DFT results

Bi12VO20 [I23], neutral O vacancy, site 24f at 0.01 0.37 0.25, O-rich; r2SCAN+U; unrelaxed E_form 3.66 eV; ΔM_net 0.0 Bohr magnetons
ordered ZnSiAs1.5P0.5 [C2, monoclinic], V_Zn^0 defect, Zn-rich; r²SCAN; unrelaxed E_form 3.10 eV; ΔM_net 0.0 Bohr magnetons
CoGa2S4 [I-4], neutral Co vacancy, Co-rich; r²SCAN; unrelaxed E_form 3.45 eV; ΔM_net 3.2 Bohr magnetons
WMoSe4 [P-6m2], neutral Mo vacancy, Mo-rich; r2SCAN+rVV10; unrelaxed E_form 6.28 eV; ΔM_net 4 Bohr magnetons
ordered Ge0.1875Si0.8125 [P1, triclinic], V_Ge^0 defect, site 1a at 0.0 0.5 0.25, Ge-rich; r²SCAN (remark: ends as Si on Ge's site beside a vacancy of Si); unrelaxed E_form 4.15 eV; ΔM_net 0.0 Bohr magnetons
MgCuAl4 [Cmcm], neutral Cu vacancy, Cu-rich; r²SCAN; unrelaxed E_form 1.23 eV; ΔM_net 0.0 Bohr magnetons
Sr2Cu3O5 [Cmmm, orthorhombic], V_Cu^0 defect, site 2c at 0.5 0 0.5, Cu-rich; r²SCAN; unrelaxed E_form 2.98 eV; ΔM_net 0.9 Bohr magnetons
La2Mn2O3Se2 [I4/mmm], neutral La vacancy, La-rich; r²SCAN; unrelaxed E_form 10.86 eV
YPtP [P-6m2], neutral Y vacancy, Y-rich; r²SCAN; unrelaxed E_form 4.77 eV; ΔM_net 0.0 Bohr magnetons
Ba3YB9O18 [P63/m, hexagonal], V_B^0 defect, site 6h at 0.5 0.12 0.25, B-rich; r²SCAN; unrelaxed E_form 10.93 eV; ΔM_net 1 Bohr magnetons
BaSb3 [C2/m, monoclinic], V_Ba^0 defect, Ba-rich; r2SCAN+rVV10; unrelaxed E_form 4.11 eV
HfReSi [P-62m, hexagonal], V_Hf^0 defect, Hf-rich; r²SCAN; unrelaxed E_form 5.96 eV; ΔM_net 0.0 Bohr magnetons
ordered In0.5Ga0.5N [Pmc21, orthorhombic], V_N^0 defect, site 2b at 0.5 0.36 0.14, N-rich; r²SCAN; unrelaxed E_form 1.85 eV
La3Ga4Al7 [C2/m], neutral La vacancy, site 4i at 0.32 0 0.31, La-rich; r²SCAN; unrelaxed E_form 3.34 eV
Zn4TeSe2S [I-42m], neutral Se vacancy, Se-rich; r²SCAN; unrelaxed E_form 4.59 eV; ΔM_net 0.0 Bohr magnetons
Ni31Si12 [P321, trigonal], V_Ni^0 defect, site 2c at 0 0 0.4, Ni-rich; r²SCAN; unrelaxed E_form 1.04 eV; ΔM_net 0.0 Bohr magnetons
chalcopyrite AgInSe2 [I-42d], neutral In vacancy, In-rich; r2SCAN+rVV10; unrelaxed E_form 4.60 eV
MgPt5P [P4/mmm], neutral P vacancy, P-rich; r²SCAN; unrelaxed E_form 3.96 eV; ΔM_net 0.0 Bohr magnetons
beta-Li3PO4 [Pmn21], neutral Li vacancy, site 2a at 0 0.16 0, Li-rich; r²SCAN; unrelaxed E_form 6.04 eV; ΔM_net 1 Bohr magnetons
La3CrWO6S3 [P63/m], neutral Cr vacancy, Cr-rich; r²SCAN; unrelaxed E_form 5.44 eV; ΔM_net 2 Bohr magnetons
SnV2O7 [Pa-3], neutral V vacancy, V-rich; r²SCAN; unrelaxed E_form 17.24 eV; ΔM_net 1 Bohr magnetons
BaSn2S5 [Pccn, orthorhombic], V_S^0 defect, site 8e at 0.07 0.14 0.44, S-rich; r2SCAN+rVV10; unrelaxed E_form 2.59 eV; ΔM_net 0.0 Bohr magnetons
Pt5Al3 [Pbam, orthorhombic], V_Pt^0 defect, site 2a at 0 0 0, Pt-rich; r²SCAN; unrelaxed E_form 1.62 eV; ΔM_net 0.0 Bohr magnetons
delafossite LaCuO2 [R-3m, rhombohedral], V_O^0 defect, O-rich; r²SCAN; unrelaxed E_form 5.75 eV; ΔM_net 0.0 Bohr magnetons
tetragonal YPO4, V_P^0 defect, P-rich; r²SCAN; unrelaxed E_form 17.59 eV; ΔM_net 1 Bohr magnetons
Fe11Si5 [Pm-3m, cubic], V_Si^0 defect, site 1a at 0 0 0, Si-rich; r²SCAN; unrelaxed E_form 0.88 eV; ΔM_net 5.8 Bohr magnetons
Heusler Pd2HfSn [Fm-3m], neutral Hf vacancy, Hf-rich; r²SCAN; unrelaxed E_form 2.01 eV; ΔM_net 0.0 Bohr magnetons
eta-Mo6Co6C, V_C^0 defect, C-rich; r²SCAN; unrelaxed E_form 2.43 eV; ΔM_net 0.9 Bohr magnetons
MgSO4 [Cmcm, orthorhombic], V_Mg^0 defect, Mg-rich; r²SCAN; unrelaxed E_form 10.93 eV; ΔM_net 2 Bohr magnetons
ScFe6Ge4 [R-3m, rhombohedral], V_Sc^0 defect, Sc-rich; r²SCAN; unrelaxed E_form 2.80 eV; ΔM_net 0.0 Bohr magnetons
Ir2CuAl4 [R-3m], neutral Ir vacancy, Ir-rich; r²SCAN; unrelaxed E_form 3.23 eV; ΔM_net 0.0 Bohr magnetons
beta-Y2Si2O7 [C2/m], neutral Y vacancy, Y-rich; r²SCAN; unrelaxed E_form 17.02 eV; ΔM_net 3 Bohr magnetons